Computed values

| Compound | Space group | observed | Method | Result |
|---|---|---|---|---|
| perovskite BaHfS3 | - | - | r²SCAN shifted to the HSE06 gap | refractive index at long wavelengths 2.69; electronic permittivity 7.24; refractive index at 589 nm 3.15; birefringence at long wavelengths 0.007; birefringence at 589 nm 0.025; onset of direct absorption at 1 per μm 2.16 eV |
| Fr2TlYI6 | Fm-3m | - | r²SCAN shifted to the HSE06 gap + spin-orbit coupling | refractive index at long wavelengths 1.99; electronic permittivity 3.96; refractive index at 589 nm 2.09; Abbe number 13; onset of direct absorption at 1 per μm 3.48 eV; theoretical onset above band gap 0.00 eV |
| CoNb2O6 | P42/mnm | - | r²SCAN+U shifted to the HSE06 gap | refractive index at long wavelengths 2.38; electronic permittivity 5.67; refractive index at 589 nm 2.51; birefringence at long wavelengths 0.069; birefringence at 589 nm 0.059; Abbe number 14 |
| K2CaCeF8 | I-4m2 | - | r²SCAN shifted to the HSE06 gap | refractive index at long wavelengths 1.54; electronic permittivity 2.36; refractive index at 589 nm 1.56; birefringence at long wavelengths 0.005; birefringence at 589 nm 0.006; Abbe number 35 |
| Zn2CoBr6 | Ibam | - | r²SCAN+U+rVV10 shifted to the HSE06 gap | refractive index at long wavelengths 1.84; electronic permittivity 3.38; refractive index at 589 nm 1.88; birefringence at long wavelengths 0.035; birefringence at 589 nm 0.036; Abbe number 28 |
| NpTa3O10 | Fddd | - | r²SCAN shifted to the HSE06 gap | refractive index at long wavelengths 2.01; electronic permittivity 4.03; refractive index at 589 nm 2.04; birefringence at long wavelengths 0.114; birefringence at 589 nm 0.119; Abbe number 41 |
| C11H14Cl2O | P21 | - | r²SCAN+rVV10 shifted to the HSE06 gap | refractive index at long wavelengths 1.68; electronic permittivity 2.81; refractive index at 589 nm 1.70; birefringence at long wavelengths 0.122; birefringence at 589 nm 0.135; Abbe number 39 |
| C3H6N4O5 | P21/c | - | r²SCAN+rVV10 shifted to the HSE06 gap | refractive index at long wavelengths 1.69; electronic permittivity 2.85; refractive index at 589 nm 1.72; birefringence at long wavelengths 0.089; birefringence at 589 nm 0.100; Abbe number 35 |
| SrBi2Se4 | Cmcm | - | r²SCAN+rVV10 shifted to the HSE06 gap | refractive index at long wavelengths 3.54; electronic permittivity 12.5; refractive index at 589 nm 4.68; birefringence at long wavelengths 0.291; birefringence at 589 nm 1.035; onset of direct absorption at 1 per μm 1.47 eV |
| antifluorite K2ReCl6 | Fm-3m | - | r²SCAN+rVV10 shifted to the HSE06 gap | refractive index at long wavelengths 1.86; electronic permittivity 3.46; refractive index at 589 nm 1.92; Abbe number 17; onset of direct absorption at 1 per μm 3.23 eV; theoretical onset above band gap 0.51 eV |
| HgPuBr6 | C2/m | - | r²SCAN+rVV10 shifted to the HSE06 gap | refractive index at long wavelengths 2.21; electronic permittivity 4.88; refractive index at 589 nm 2.43; birefringence at long wavelengths 0.148; birefringence at 589 nm 0.252; onset of direct absorption at 1 per μm 1.78 eV |
| LiTlPb2Cl6 | R3 | - | r²SCAN+rVV10 shifted to the HSE06 gap | refractive index at long wavelengths 1.99; electronic permittivity 3.98; refractive index at 589 nm 2.07; birefringence at long wavelengths 0.024; birefringence at 589 nm 0.025; Abbe number 19 |
| C16H14BN6Tl | P21 | - | r²SCAN+rVV10 shifted to the HSE06 gap | refractive index at long wavelengths 1.87; electronic permittivity 3.48; refractive index at 589 nm 1.93; birefringence at long wavelengths 0.052; birefringence at 589 nm 0.065; Abbe number 17 |
| Y2GeO5 | P21/c | Y2GeO5 (phase not stated): refractive index = 1.848 | r²SCAN shifted to the HSE06 gap | refractive index at long wavelengths 1.85; electronic permittivity 3.40; refractive index at 589 nm 1.87; birefringence at long wavelengths 0.044; birefringence at 589 nm 0.045; Abbe number 50 |
| Ca6As2PI3 | C2/m | - | r²SCAN+rVV10 shifted to the HSE06 gap | refractive index at long wavelengths 2.38; electronic permittivity 5.67; refractive index at 589 nm 2.61; birefringence at long wavelengths 0.012; birefringence at 589 nm 0.061; onset of direct absorption at 1 per μm 2.58 eV |
| Fe4B6O12S | Cm | - | r²SCAN+U shifted to the HSE06 gap | refractive index at long wavelengths 1.83; electronic permittivity 3.33; refractive index at 589 nm 1.86; Abbe number 33; onset of direct absorption at 1 per μm 3.58 eV; theoretical onset above band gap 0.04 eV |
| Na4Y3BiS8 | R-3m | - | r²SCAN shifted to the HSE06 gap + spin-orbit coupling | refractive index at long wavelengths 2.38; electronic permittivity 5.66; refractive index at 589 nm 2.55; birefringence at long wavelengths 0.158; birefringence at 589 nm 0.213; Abbe number 9.5 |
| RbRu(SO4)2 | C2/m | - | r²SCAN shifted to the HSE06 gap | refractive index at long wavelengths 1.74; electronic permittivity 3.02; refractive index at 589 nm 1.78; birefringence at long wavelengths 0.119; birefringence at 589 nm 0.169; onset of direct absorption at 1 per μm 2.81 eV |
| La2UO6 | Immm | - | r²SCAN shifted to the HSE06 gap | refractive index at long wavelengths 2.26; electronic permittivity 5.13; refractive index at 589 nm 2.36; birefringence at long wavelengths 0.032; birefringence at 589 nm 0.032; Abbe number 16 |
| SnSi2S6 | C2/c | - | r²SCAN shifted to the HSE06 gap | refractive index at long wavelengths 2.33; electronic permittivity 5.41; refractive index at 589 nm 2.46; birefringence at long wavelengths 0.116; birefringence at 589 nm 0.149; Abbe number 12 |
| Li4FeTeO6 | C2 | - | r²SCAN+U shifted to the HSE06 gap | refractive index at long wavelengths 1.85; electronic permittivity 3.44; refractive index at 589 nm 1.89; birefringence at long wavelengths 0.041; birefringence at 589 nm 0.057; onset of direct absorption at 1 per μm 3.09 eV |
| CsTl2Bi2Cl9 | P-3m1 | - | r²SCAN shifted to the HSE06 gap + spin-orbit coupling | refractive index at long wavelengths 2.08; electronic permittivity 4.31; refractive index at 589 nm 2.21; birefringence at long wavelengths 0.039; birefringence at 589 nm 0.046; onset of direct absorption at 1 per μm 2.73 eV |
| CsAlS3 | Cc | - | r²SCAN+rVV10 shifted to the HSE06 gap | refractive index at long wavelengths 1.95; electronic permittivity 3.81; refractive index at 589 nm 2.00; birefringence at long wavelengths 0.178; birefringence at 589 nm 0.201; Abbe number 26 |
| La2MgTiO6 | C2/m | - | r²SCAN shifted to the HSE06 gap | refractive index at long wavelengths 2.12; electronic permittivity 4.50; refractive index at 589 nm 2.17; birefringence at long wavelengths 0.047; birefringence at 589 nm 0.049; Abbe number 32 |
| CaCO3 | P21 | CaCO3 (calcite): refractive index = 1.658 (at 589 nm, one index of a birefringent crystal); CaCO3 (calcite, R-3c): electronic permittivity = 2.182 (along c, extrapolated from visible refractive index, refractive index dispersion), size of the birefringence = 0.172 (at 589 nm) | r²SCAN shifted to the HSE06 gap | refractive index at long wavelengths 1.64; electronic permittivity 2.67; refractive index at 589 nm 1.65; birefringence at long wavelengths 0.174; birefringence at 589 nm 0.182; Abbe number 66 |
| MgInCrO4 | P4122 | - | r²SCAN+U shifted to the HSE06 gap | refractive index at long wavelengths 1.96; electronic permittivity 3.85; refractive index at 589 nm 2.01; birefringence at long wavelengths 0.006; birefringence at 589 nm 0.006; Abbe number 29 |
| CuBr2 | C2/m | - | r²SCAN+rVV10 shifted to the HSE06 gap | refractive index at long wavelengths 2.41; electronic permittivity 5.79; refractive index at 589 nm 3.64; birefringence at long wavelengths 0.974; birefringence at 589 nm 2.696; onset of direct absorption at 1 per μm 2.10 eV |
| La4SiO8 | Pnma | - | r²SCAN shifted to the HSE06 gap | refractive index at long wavelengths 1.92; electronic permittivity 3.69; refractive index at 589 nm 1.95; birefringence at long wavelengths 0.028; birefringence at 589 nm 0.030; Abbe number 45 |
| RbSrSiO3(OH) | P21 | - | r²SCAN shifted to the HSE06 gap | refractive index at long wavelengths 1.62; electronic permittivity 2.63; refractive index at 589 nm 1.64; birefringence at long wavelengths 0.009; birefringence at 589 nm 0.009; Abbe number 65 |
| GaSe2 | P-1 | - | r²SCAN+rVV10 shifted to the HSE06 gap | refractive index at long wavelengths 2.61; electronic permittivity 6.83; refractive index at 589 nm 2.82; birefringence at long wavelengths 0.305; birefringence at 589 nm 0.396; onset of direct absorption at 1 per μm 1.60 eV |
| LiPbMnO4 | Imma | - | r²SCAN+U shifted to the HSE06 gap | refractive index at long wavelengths 2.09; electronic permittivity 4.38; refractive index at 589 nm 2.19; birefringence at long wavelengths 0.193; birefringence at 589 nm 0.204; onset of direct absorption at 1 per μm 2.80 eV |
| Rb3CmV2O8 | P-3m1 | - | r²SCAN shifted to the HSE06 gap | refractive index at long wavelengths 1.84; electronic permittivity 3.37; refractive index at 589 nm 1.87; birefringence at long wavelengths 0.039; birefringence at 589 nm 0.039; Abbe number 30 |